Calculated properties

According to GGA-PBEsol, the (0 0 1) facet of monoclinic Cr2CoTe4 [C2/m] (11.6 Å film) has a total magnetic moment per atom of 1.01 μ_B/atom. At the GGA-PBEsol level, Cu3TaNbO8 [P1] (remark: not the ground state) shows a total magnetic moment per atom of 0.21 μ_B/atom. At the HSE06 level, monoclinic Cu6Ni3Co [C2] shows a total magnetic moment per atom of 0.45 μ_B/atom. According to PBEsol+SOC, the (1 0 0) facet of tetragonal Fe2USi2 [I4/mmm] (3.9 Å film) has a total magnetic moment per atom of 0.00 μ_B/atom. According to r²SCAN, the (0001) facet of trigonal Cd2EuSb2 [P-3m1] (14.9 Å film) has a total magnetic moment per atom of 1.40 μ_B/atom. At the GGA-PBEsol level, the (1 0 0) facet of monoclinic NdB3O6 [C2/c] (7.9 Å film) shows a total magnetic moment per atom of 0.30 μ_B/atom. According to HISS, cubic Ga2Ti6C [Fm-3m] has a total magnetic moment per atom of 0.71 μ_B/atom. According to HSE06, the (0 1 0) facet of monoclinic V2Sc2O7 [C2/m] (4.4 Å film) has a total magnetic moment per atom of 0.18 μ_B/atom.